| compound | symmetry | functional | mean interband ε2 from 800 to 2500 nm |
|---|---|---|---|
| Ti3Ni2IrGa3 | P-62m | r2SCAN meta-GGA | 24 |